Computed values

We ran r2SCAN meta-GGA on Li2HfO3 (No. 15) (element: O) and found that its formation energy of a surface O vacancy is 6.60 eV.

We ran r2SCAN meta-GGA on the (10-11) surface of BaCaNI (R3m) and found that its specific surface energy is 0.3 J/m2.